{"compound": "Rh solute at the Σ5(310)[001] STGB in fcc Cu", "system": "most stable site, one solute atom per 0.81 nm²", "method": "r²SCAN", "shortest Rh–Cu interatomic distance involving the solute [Å]": 2.62, "Bader partial charge of the Rh impurity atom [e]": -0.28, "Voronoi volume V_V of solute Rh [Å^3]": 14.3}